Calculated properties

We ran r2SCAN+rVV10 on a ferroelectric Pca2_1 Hf₀.₅Zr₀.₅O₂(001) film sandwiched between N-terminated TiN(111) electrodes under short-circuit conditions (8 cation planes thick, ordered alloy, rock-salt TiN strained to fit the film, abrupt single-domain model, polarization counted from cubic fluorite, with 1 O removed for each outermost cation at its top interface) (remark: not checked against measurements; an electrode reconstructed) and found that its polarisation-induced change in mean electron barrier Δφn (both interfaces, up state minus down state) is -2.32 eV, its energy difference between polarization states (up minus down) is 1.72 J m-2 and its top-contact voltage for zero energy difference between opposite polarizations, to linear order is -1.41 V.